Simulation summary

BaTeSe2 (space group P4mm) by HSE06 (remark: doubtful: it includes the strain energy of another functional's geometry) => formation energy from the elements -1.11 eV/atom
HfWO5 (space group Amm2) by SCAN (remark: doubtful: it includes the strain energy of another functional's geometry) => formation energy from the elements -2.82 eV/atom
ordered Ba2SiSe0.5S3.5 (space group P1) by rev-vdW-DF2 (remark: doubtful: it includes the strain energy of another functional's geometry) => formation energy from the elements -1.75 eV/atom
digallium pentatelluride (space group Cmc2_1) by BEEF-vdW => formation energy from the elements -0.25 eV/atom
V3Mo5 (space group P4/mmm) by PBEsol => formation energy from the elements -0.13 eV/atom
BeCdSeTe (space group Cc) by LDA (remark: doubtful: it includes the strain energy of another functional's geometry) => formation energy from the elements -0.48 eV/atom
AuAgIn4 (space group P4/mmm) by optPBE-vdW => formation energy from the elements -0.11 eV/atom
calcium wolframate (space group I4_1/a) by r2SCAN-L => formation energy from the elements -2.80 eV/atom [experiment: formation enthalpy -1645.2 kJ/mol (single crystal, 298 K)]